DFT results

| compound | symmetry | system | theory | surface energy [J/m²] |
|---|---|---|---|---|
| orthorhombic Zr$_2$Si$_3$ | Pmmn | (1 1 1) surface | PBEsol | 1.78 |